DFT results

Formula	Symmetry	Method	Result
Pd14ZnAl	No. 123	r²SCAN	optical dielectric constant (real part, 633 nm) -14; imaginary permittivity ε″ at 633 nm 20
Y2PdGe3	No. 25	r²SCAN	⟨V_Bader⟩(Y) 16.1 Å^3; ⟨V_Bader⟩(Pd) 23.6 Å^3; ⟨V_Bader⟩(Ge) 22.9 Å^3
Ba3BiN	P63/mmc	r2SCAN+rVV10	K/μ 1.74; longitudinal wave speed cL 2.86 km/s; transverse sound velocity 1.63 km/s; Debye sound velocity vD 1.82 km/s; Debye temperature TD 168 K; lower limit of lattice thermal conductivity 0.33 W/(m·K)
MgCo3Si7	R-3c	r²SCAN	electric field gradient Vzz at Mg 0.74 ×10²¹ V/m²; electric field gradient asymmetry η at the magnesium nucleus 0.00; absolute value of the nuclear quadrupole coupling constant of magnesium 3.56 MHz; max. NQR freq. (Mg) 1.07 MHz; electric field gradient Vzz at Co -3.04 ×10²¹ V/m²; electric field gradient asymmetry η at the cobalt nucleus 0.34